Computed values

| crystal | space group | system | theory | remark | result |
|---|---|---|---|---|---|
| GaSb | - | neutral Ga$_\text{Sb}$, 32-atom cell, Sb-rich | PBE+D3 | doubtful: it includes the strain energy of another functional's geometry | E$_{f}$ 1.51 eV |
| R8 Si | - | neutral H$_\text{i}$, 32-atom cell | WC | doubtful | M$_{tot}$ per cell 0.097 μB; maximum spin magnetic moment on a single atom 0.009 μB |
| SnSSe | - | sheet | PBEsol | - | calculated bandgap 0.91 eV |
| GaInS$_{3}$ | R3c | (11$\bar{2}$0) facet, 6.4 Å film | r²SCAN+D3(BJ)-ATM | - | CBM depth below vacuum 4.90 eV |
| BrPTi$_{2}$ | P$\bar{6}$m2 | (11$\bar{2}$0) facet, 10.0 Å film | PBE | - | E$_{surf}$ 0.90 J/m² |
| TlSrI3 | Cmcm | - | AM05 | - | hole effective mass (harmonic mean over directions) 2.314 m_e |
| O$_{6}$SiSnTi | P1 | - | TPSS | doubtful: it includes the strain energy of another functional's geometry | formation enthalpy -2.41 eV atom⁻¹ |
| O$_{4}$VW | P$\bar{6}$m2 | As$_\text{O}$ (next to 3 W), 1 in 16 | r²SCAN | - | DOS near E$_{F}$ (about ±0.4 eV) 0.283 states/eV per atom; DOS spin polarization near E$_{F}$ -24.36 %; M$_{tot}$ per cell 2.749 μB; maximum spin magnetic moment on a single atom 0.620 μB |